DFT results

Zn$_{5}$MgSSe$_{5}$ [Pm] by DFT-HSE06 -> mean nearest-neighbour (NN) distance of selenium for a coordination number of 4 2.479 Å
BaGa [I4/mmm] by DFT-r2SCAN -> a-axis lattice constant 7.468 Å, c lattice constant 9.216 Å
CaZrIr4Si4 [P4/mmm] by DFT-HSE06 -> electronic DOS in a window of about ±0.4 eV centered on the Fermi energy 0.229 states/eV per atom
U2RuGa8 [No. 123] by TM (remark: not the ground state) -> electronic DOS in a window of about ±0.4 eV centered on the Fermi energy 0.790 states/eV per atom, spin polarisation in the vicinity of the Fermi level 27.43 %, maximum atom-resolved spin moment 1.938 Bohr magnetons
In$_{9}$RbCs$_{2}$ [I$\bar{4}$m2] by PET-MAD-S 1.6 (machine-learned potential) -> Θ$_{D}$ (elastic) 161.9 K
Al$_{3}$Cu$_{2}$Ag$_{2}$ [R3m], neutral copper vacancy (VCu) (next to 6 Al and 6 Cu), 28-atom supercell by DFT-HSE06 -> electronic DOS in a window of about ±0.4 eV centered on the Fermi energy 0.235 states/eV per atom
VNICl3 [P-1] by rVV10 -> volume per atom 26 Å³ per atom
Ga$_{4}$ZnPt$_{3}$Y$_{2}$ [C222], copper incorporated on the platinum sublattice (CuPt) (4-fold site), 1 in every 9 substituted by BLYP (remark: doubtful: it includes the strain energy of another functional's geometry) -> substitutional energy 1.3 eV
Zn$_{5}$Se$_{2}$Te$_{3}$ (100) surface [Imm2], thickness t = 8.3 Å by DFT-PBEsol -> ionization potential 5.4 eV
HgCdMg$_{2}$Te$_{4}$ [I$\bar{4}$], neutral tellurium self-interstitial ($\mathrm{Te_{i}}$), relative to the pure elements, supercell of 32 atoms by DFT-HSE06 (remark: doubtful: it includes the strain energy of another functional's geometry) -> ΔE$_{f}$ 1.6 eV
AlIn$_{2}$PAs$_{2}$ [P3m1], germanium incorporated on the aluminum sublattice (GeAl) (next to 1 As and 3 P), 1 in every 8 substituted by DFT (LDA) (remark: doubtful: the moment doesn't fit the electron count, so bands are partly filled on this k-mesh) -> net spin magnetisation per cell 0.595 Bohr magnetons, maximum atom-resolved spin moment 0.128 Bohr magnetons
SnAg$_{5}$ (100) surface [C2/m], thickness t = 9.5 Å by DFT-PBEsol (remark: doubtful) -> electronic DOS in a window of about ±0.2 eV centered on the Fermi energy 0.350 states/eV per atom
La3YSc2O6 [C2/m] by MACE-MPA-0 (machine-learned potential) -> transverse elastic wave velocity in the polycrystal 3.008 km/s, Θ$_{D}$ (elastic) 367.0 K
CdTe (001) surface [Pbca], thickness t = 8.0 Å by DFT-PBEsol -> ionization potential 5.5 eV [expt.: CdTe (F-43m): ionisation energy 5.7 eV]
Cd$_{2}$BaCs$_{2}$Se$_{4}$ (010) surface [C2/m], thickness t = 8.9 Å by DFT-HSE06 -> calculated bandgap energy 2.0 eV
scheelite-type LuPO$_{4}$ by DFT-HSE06 -> a-axis lattice constant 4.768 Å, c lattice constant 11.05 Å, ρ 7.137 g/cm³, mean distance to the closest neighbouring atom 1.671 Å, closest atom–atom distance 1.545 Å [expt.: LuPO4 (I41/amd): density 6.5 g/cm³ (single crystal, Ce-activated)]
La4SbTe7 [P-4m2], P substituting for Te (site 2 of 5), 1 in 14 by rev-vdW-DF2 -> electronic DOS in a window of about ±0.4 eV centered on the Fermi energy 0.218 states/eV per atom
Cs$_{3}$SO$_{4}$F [P$\bar{4}$3m], chlorine incorporated on the fluorine sublattice (ClF), 1 in every 4 substituted by r²SCAN+D4 -> substitutional energy 2.0 eV
antifluorite Na$_{2}$Se, neutral interstitial hydrogen ($\mathrm{H_{i}}$), 24-atom supercell by DFT-r2SCAN -> net spin magnetisation per cell 1 Bohr magnetons, maximum atom-resolved spin moment 0.219 Bohr magnetons
ScMnGe [P4/nmm] by DFT (LDA) -> electronic DOS in a window of about ±0.2 eV centered on the Fermi energy 0.677 states/eV per atom, spin polarisation in the vicinity of the Fermi level -15.28 %, maximum atom-resolved spin moment 2.382 Bohr magnetons
CoSc$_{2}$Si$_{2}$ (100) surface [P4/mbm], thickness t = 15.2 Å by DFT-r2SCAN -> surface energy σ 1.8 J m-2
AlIr$_{2}$NbCa (100) surface [I$\bar{4}$m2], thickness t = 8.3 Å by DFT-PBEsol -> electronic DOS in a window of about ±0.2 eV centered on the Fermi energy 0.784 states/eV per atom
ZrIBr$_{2}$ [Amm2], tellurium incorporated on the iodine sublattice (TeI), 1 in every 8 substituted by optB88-vdW (remark: doubtful: it includes the strain energy of another functional's geometry) -> substitutional energy 0.8 eV
Cd4ZnTe5 [Cm], (010) surface, 4.5 Å film by DFT-HSE06 -> electron affinity 3.1 eV
Ga2AlN2As [Imm2], (100) surface, 6.8 Å film by vdW-DF-cx -> WF 4.0 eV
CoAsS [Pmn2$_{1}$] by vdW-DF-cx -> electronic DOS in a window of about ±0.4 eV centered on the Fermi energy 0.154 states/eV per atom
Sr2Si [Pnma], (110) surface, 8.6 Å film by DFT-HSE06 (remark: doubtful) -> calculated lowest direct band-gap energy E$_{dir}$ 0.363 eV
ScTi2N2 [Immm], (010) surface, 6.2 Å film by DFT-r2SCAN -> calculated bandgap energy 0.0 eV
Al$_{6}$CoRh$_{2}$Ru$_{3}$ (001) surface [Immm], thickness t = 6.3 Å by r²SCAN+rVV10 -> calculated bandgap energy 0.0 eV
HfS [I41md], (100) surface, 11.8 Å film by HSEsol -> calculated bandgap energy 0.3 eV
Cd$_{2}$Ta$_{3}$ [I4/mmm] by DFT-r2SCAN -> electronic DOS in a window of about ±0.4 eV centered on the Fermi energy 0.519 states/eV per atom
TlHf$_{2}$C MAX phase, nitrogen incorporated on the carbon sublattice (NC), 1 in every 8 substituted by mBEEF (remark: doubtful: it includes the strain energy of another functional's geometry) -> substitutional energy -1.4 eV